DFT results

Q: What does r2SCAN+U give for Ba2BiCoO5 in Pnma?
A: The largest atomic moment is 2.67 μB, the magnetisation is 0.00 T and the lead of parallel spins over the best other order is -3 meV per magnetic atom.

Task: estimate the r²SCAN result for tetragonal Ti2VCN2 in #139.
Answer: energy of formation -1.5 eV/atom

Q: What does r2SCAN+U give for Mn3Au4O8 in P2/m?
A: The volume is 12 Å³/atom.

Task: estimate the r²SCAN result for orthorhombic Ni3PdO4 in #65.
Answer: energy of formation -0.9 eV/atom

Task: estimate the r2SCAN+U result for rhombohedral LiFe3Hf2V2O12 in #146.
Answer: net moment 0.6 μB/atom

Task: estimate the r2SCAN+rVV10 result for monoclinic AgInAsO5 in #12.
Answer: energy of formation -1.2 eV/atom

Q: What does r²SCAN give for the (101) facet of orthorhombic Li4AlBO2N2 in #59?
A: The ionization energy is 4.7 eV.

Q: What does r2SCAN+rVV10 give for trigonal Si3P4 in #164?
A: The energy of formation is -0.1 eV/atom.